Calculated properties

K2GeH2 (P-1); r2SCAN; volume: 31.7 Å³ per atom
rhenium triboride (P-3m1); r2SCAN; volume: 8.4 Å³ per atom